First-principles data

When Ag_{i} in alpha-Al2O3 (space group R-3c) is calculated with DD-RSH-CAM, the Ag–O nearest-neighbour bond length for charge -1 is 2.20 Å. We ran r2SCAN-D4//ωB97X-D3(BJ) on the gas-phase dissociation Ir(CO)2(NO) → Ir(CO)2 + NO (remark: not checked against measurements) and found that its ΔE_diss(0 K) is 2.59 eV. We ran r2SCAN+rVV10//rev-vdW-DF2 on solid Zn4(C4H10NO)3(OMe)(Me)4 (C4H10NO has SMILES CCN([O-])CC) (molecular crystal, space group R3, 1 formula unit per primitive cell) (remark: the same calculation in rev-vdW-DF2 missed its lab check on differences between like compounds) and found that its E_sub (no ZPE or thermal corrections) is 149.1 kJ/mol and its heat of sublimation at 298 K is 145.8 kJ/mol. When tetragonal (P42/nmc) HfO2 with Si on 6.25% of the cation sites, the dopants occupying adjacent cation planes in turn, normal to the b axis of the polar phase (Hf30Si2O64 cell at its equilibrium lattice parameters) is calculated with LDA (remark: not checked against measurements), the calculated band gap (counting any defect levels) is 4.29 eV. We ran rev-vdW-DF2//r2SCAN+rVV10 on the etch step (*Ge)(*Si)SiCl2 + Cl(g) → (*Si)SiCl3 + *Ge• (Cl• breaking the Si-Ge back bond, from the Si side; once the site has reacted with 1 Cl2; Ge in place of one of the site's Si neighbours) on dimer-reconstructed Si(100)-(2×1) surface with each dimer atom capped by one Cl (in-plane supercell area: 1.18 nm2) (remark: r2SCAN+rVV10 missed its lab check on barriers; includes the strain of a crowded layer; semilocal DFT tends to lower or remove radicals' barriers; without the halogen atom's spin-orbit coupling) and found that its ΔETS (relative to the separated reactants) is -0.52 eV. When gaseous W(CO)5(NH3)⁺ (doublet, cation of: amminepentacarbonyltungsten) is calculated with ωB97X-D3(BJ), the Hirshfeld atomic charge of W is 0.17 e, the Hirshfeld q_min(CO ligand) is 0.09 e, the most positive carbonyl ligand charge (Hirshfeld) is 0.10 e, the partial charge carried by the NH₃ ligand in the Hirshfeld scheme is 0.35 e, the Hirshfeld spin density on W is 0.65 and the minimum Hirshfeld spin population of an individual coordinated CO is 0.05. We ran r2SCAN with spin–orbit coupling + Boltzmann transport with a constant mean free path on Ni2ZrSn (space group Fm-3m) (r2SCAN structure) (remark: not checked against measurements) and found that its Δρ⊥/ρ0 (orbital, averaged over three axes, Bλ = 100 T·nm) is 0.58 %, its Δρ⊥/ρ0 (orbital, averaged over three axes, Bλ = 1000 T·nm) is 38 %, its orbital Δρ/ρ (B ∥ I, three-axis average, Bℓ = 100 T nm) is 0.12 % and its orbital Δρ/ρ (B ∥ I, three-axis average, Bℓ = 1000 T nm) is 2.6 %. We ran optB88-vdW on rev-vdW-DF2 geometries on an ordered monolayer of the phosphonic acid C2H7O3P (R-PO(OH)2 → RPO3H* + H*, R = ethyl, H* on a surface anion) on bare monoclinic ZrO2(-111) (4.51 molecules per nm², 2 per cell) (remark: not checked against measurements; a proton has passed between the heads, so the equation gives their average form) and found that its reaction energy per molecule relative to the uncoated surface and gas-phase molecules (negative = favorable) is -2.94 eV.